Simulation summary

Formula, Symmetry, System, Method, Remark, CBM depth below vacuum [eV]
SnPtSSe3, Cm, "two-dimensional (2D) nanosheet, layer count 2", TASK, doubtful, 4.81
Sn5STe4, R-3m, "(11-20) surface, 6.6 Å film", HSE06, -, 3.98
CsInBr3 (cesium indium bromide), R-3, "(10-10) surface, film thickness 4.7 Å", GAM, -, 3.38
UB₂O₆, -, "substitutional Zn impurity at the B site in a sheet, site fraction 1/6", HSE06, doubtful, 7.79
BaCuSF (100), P4/nmm, film thickness 16.1 Å, HSE06, -, 1.30
In4GaP4As (100), Imm2, film thickness 8.2 Å, HSEsol, -, 3.76
K4InBr5 (potassium indium bromide), I4/m, "(001) surface, film thickness 13.1 Å", r2SCAN+D4, -, 1.24
AgBSe2, -, two-dimensional (2D) nanosheet, HSE12, -, 3.78
BaTlAs (barium thallium arsenide), P3m1, "(11-20) surface, film thickness 9.2 Å", HSE06, -, 2.50
hexagonal LaH3O3 (0001), P6_3/m, film thickness 7.6 Å, HSE06, -, 1.01
KInTe2, I4/mcm, "(100) surface, 8.6 Å film", PBEsol+D3, -, 3.77
CaZnAsCl, -, two-dimensional (2D) nanosheet, N12, -, 3.78
BiNO4, Aem2, "sheet, 1 layer", HSE06+D3, -, 4.95
CsBH4 (110), F-43m, film thickness 12.8 Å, HSE06, -, 0.88
Sn5S6 (tin sulfide), C2/m, "(010) surface, film thickness 16.9 Å", optB86b-vdW, -, 4.71
LuNbO4 (lutetium niobium oxide), C2/m, "(001) surface, film thickness 20.2 Å", PBEsol, -, 4.53
MgSn3O4 (magnesium tin oxide), C2/m, "two-dimensional (2D) nanosheet, 1 layer thick", LDA, -, 2.75
RbAlSbH, R3m, "(11-20) surface, 4.4 Å film", LDA, -, 2.22
Li2O, P42/mnm, "(001) surface, 4.6 Å film", optB88-vdW, -, 2.47
Mg2Cd2HgS5 (magnesium cadmium mercury sulfide), Cm, "(010) surface, film thickness 8.2 Å", HISS, -, 3.70
Hf3Ti2S5Se5, Cm, "two-dimensional (2D) nanosheet, 1 layer thick", HSE12, -, 5.09
Cs2RuO2Cl4, I4/mmm, "(100) surface, 3.6 Å film", HSE06, -, 4.14
Bi2S2Se, R-3m, "two-dimensional (2D) nanosheet, 1 layer thick", LDA, -, 5.51
As2Se3, P-3m1, "sheet, 3 layers", HISS, -, 4.44